First-principles data

When Ru2Co3 intermetallic (#12) is calculated with HSE06 (remark: doubtful: it includes the strain energy of another functional's geometry), the formation energy is 0.0 eV/atom.

We ran HSE06 on the copper silicide Cu3Si (#59) and found that its density of states within about 0.4 eV of the Fermi level is 0.216 states/eV per atom.

When Y3PdZn2 (P4/mmm) is calculated with GGA-PBEsol, the density of states within about 0.4 eV of the Fermi level is 0.700 states/eV per atom.

When the point defect V_N⁰ (site 4 of 4) in scandium aluminum nitride Sc6AlN7 (#12) (42 atoms per supercell, pure elements as reference) is calculated with HSE06 (remark: doubtful: it includes the strain energy of another functional's geometry), the formation energy is 3.2 eV.

When a two-dimensional (2D) nanosheet of indium telluride InTe (#166) (2 ML) is calculated with rVV10, the electron affinity is 4.5 eV.

We ran EV93 on a two-dimensional (2D) nanosheet of PtTeSe4 (#12) (3 ML) and found that its ionization energy is 4.7 eV.

We ran GGA-PBEsol on the point defect V_W⁰ (next to 6 Nb and 2 W) in Nb3W5 intermetallic (#229) (32-atom supercell, Nb-rich conditions) and found that its formation energy is 3.5 eV.

We ran HISS on In5P3As2 (#12) and found that its density of states within about 0.4 eV of the Fermi level is 0.359 states/eV per atom.

We ran HSE06 on the (110) surface of HfCoNiGa (F-43m) (6.3 Å film) (remark: doubtful: it includes the strain energy of another functional's geometry) and found that its surface energy is 2.1 J/m2.

We ran mTASK on the cesium ytterbium bromide Cs2YbBr4 (#139) and found that its mean electron effective mass is 0.59 m_e.

We ran SOGGA on the point defect Se_Cl in GdOCl (#129) (sublattice concentration 1/8) (remark: doubtful: it includes the strain energy of another functional's geometry) and found that its substitution energy is 3.1 eV.

We ran r2SCAN+SOC on the yttrium silver selenide YAgSe2 (#164) (remark: doubtful: it includes the strain energy of another functional's geometry) and found that its formation energy is -1.4 eV/atom.

We ran HSE06 on a (11-20)-oriented surface of BaGeAs (#187) (13.7 Å thick layer) and found that its calculated band gap is 0.0 eV.

We ran r2SCAN+SOC on Pb substituting for V in V3Ni (Pm-3n) (1 in 24) (remark: doubtful: it includes the strain energy of another functional's geometry) and found that its substitution energy is 1.8 eV.

We ran GGA-PBEsol on Sn4SbP2 (#166) and found that its lowest optical phonon at the zone centre (negative if imaginary) is 57.05 cm⁻¹.

When the point defect Ni_Mg in alpha-Mg2C3 (x_Ni = 25%) is calculated with r²SCAN, the lattice constant a is 5.087 Å, the lattice constant b is 6.491 Å, the lattice constant c is 3.535 Å, the mean distance from the doped site to its 5 nearest neighbours is 2.131 Å and the change in volume per atom is -6.447 %.

When the barium cadmium bismuth fluoride BaCdBiF (#129) is calculated with HSE06, the calculated smallest direct gap is 0.780 eV.

When RhTeBr (P3m1) is calculated with PET-OMat-S+D3(BJ) (machine-learned potential), the shear modulus (Hill average) is 16.48 GPa, the Young's modulus (Hill average) is 43.05 GPa, the elastic constant C11 is 86.76 GPa, the elastic constant C12 is 36.72 GPa, the elastic constant C13 is 21.06 GPa and the elastic constant C33 is 38.00 GPa.

We ran GGA-PBEsol on the point defect V_Y⁰ (next to 3 S and 3 Te) in Y3Te2S2 (#2) (35-atom supercell) (remark: doubtful: it relaxed to a cell whose proportions differ from the given one's by over 8%) and found that its density of states within about 0.4 eV of the Fermi level is 0.195 states/eV per atom.

We ran HSE06 on the point defect Ag_i⁰ in Au12AgZn3 intermetallic (#123) (32-atom supercell) and found that its density of states within about 0.4 eV of the Fermi level is 0.217 states/eV per atom.

We ran GGA-PBEsol on CuAl5 intermetallic (#187) and found that its density of states within about 0.4 eV of the Fermi level is 0.410 states/eV per atom.

When La2Co3RhPt6 (C2/m) is calculated with HSE06 (remark: not the ground state; doubtful: the cell isn't fully relaxed), the calculated band gap is 0.0 eV.

When the point defect Pb_Fe in Cs4KLiFe2F12 (#166) (sublattice concentration 1/4) is calculated with r²SCAN, the calculated widest gap near the Fermi level is 1.290 eV and the calculated gap between filled and empty levels is 0.520 eV.

When SnGe2SiSe7S (#1) is calculated with revPBE0, the calculated band gap is 3.6 eV.

We ran r2SCAN+D3(BJ)-ATM on the point defect W_Mg in LiNbO3-type MgTiO3 (#161) (sublattice concentration 1/8) and found that its substitution energy is 5.1 eV.

When the point defect Pb_In in indium gallium antimonide InGa5Sb6 (#1) (sublattice concentration 1/4) is calculated with LDA (remark: doubtful: it includes the strain energy of another functional's geometry), the substitution energy is 0.8 eV.

We ran r²SCAN on the point defect Sn_i⁰ in Mg4Sn3 intermetallic (#71) (35-atom supercell) and found that its density of states within about 0.4 eV of the Fermi level is 0.344 states/eV per atom.

When vanadium on the Si site in CdSiSb2 (#122) (sublattice concentration 1/8) is calculated with r2SCAN+D3(BJ)-ATM (remark: doubtful: the moment doesn't fit the electron count, so bands are partly filled on this k-mesh), the net spin moment of the cell is 1.25 μB and the largest spin moment on one atom is 1.854 μB.

We ran GGA-PBEsol on a neutral Bi vacancy in YCd2BiO6 (R3) (40-atom cell) and found that its net spin moment of the cell is 5 μB and its largest spin moment on one atom is 0.548 μB.

When Fe2Al intermetallic (#164) is calculated with v2-sregTM, the net magnetic moment is 1.4 μB/atom.

When Rb substituting for Ba in BaAgAsTe3 (P21/m) (1 in 4) is calculated with r²SCAN, the calculated widest gap near the Fermi level is 0.370 eV and the calculated gap between filled and empty levels is 0.000 eV.

We ran GGA-PBEsol on the point defect Ta_Nb in Zr3NbC2N2 (#166) (sublattice concentration 1/4) and found that its substitution energy is -0.2 eV.